crystal, symmetry, system, method, remark, result
ordered Hg0.8Zn0.2Se0.2Te0.8, "I-4m2, #119", "under biaxial strain of +2% in the (001) plane, other dimensions fixed", GGA-PBEsol, -, energy relative to the unstrained structure 7.209 meV/atom; average in-plane stress (tensile positive) 1.756 GPa
As2 Y3, "R-3m, #166", -, HSE, without LO-TO splitting, highest optical phonon frequency at Γ 207 cm⁻¹
Co1 Ni3 Si4, "Pmc2_1, #26", "(001) biaxial strain, ε = -1.5%", GFN1-xTB (tight binding), doubtful: it relaxed to a cell whose proportions differ from the given one's by over 8%, energy relative to the unstrained structure 2.427 meV/atom; average in-plane stress (tensile positive) -2.218 GPa
Ga2STe2, Imm2, +0.75% biaxial strain in the (100) plane, TASK, -, electron effective mass 0.35 m0
Li1 Pd2 Pt1, "P4/mmm, #123", -, HSE, -, bulk elastic modulus 145 GPa
ordered Hf0.75Ti0.25TaSi, "Amm2, #38", "(001) biaxial strain, ε = -2%", GGA-PBEsol, -, calculated band gap 0.0 eV
Fe9 Hf2 Sc1, "R-3m, #166", "(0001) biaxial strain, ε = +1.5%", GGA-PBEsol, -, unit cell dimension a 4.864 angstrom; c 23.09 angstrom; density 9.524 g/cm^3; average nearest-neighbour interatomic distance 2.484 angstrom; shortest Hf–neighbor distance in the first coordination shell 2.773 angstrom; maximum first-shell Hf–neighbour separation r_max 3.269 angstrom
ordered In0.5Al0.5BN2, "P3m1, #156", -, TASK, -, directionally averaged hole effective mass (harmonic mean) 0.671 m0; median of the optical transition energies 9.703 eV
Pb1 Te2 Zn1, "R3m, #160", -, evGW0@r²SCAN, -, calculated smallest direct gap 1.507 eV
cubic CaSiO3 perovskite, -, -, r²SCAN, -, calculated band gap 4.8 eV
Fe1 Ga1 Mn1 W1, "P4_222, #93", at p = 15 GPa, r²SCAN, -, ΔV/V -5.155 %
Al10 Ti1 W1, "P312, #149", "(0001) biaxial strain, ε = +1.5%", r²SCAN, -, mean density of states in a window of roughly ±0.4 eV centred on E_F 0.389 states/eV per atom; spin polarization P close to the Fermi level -20.22 %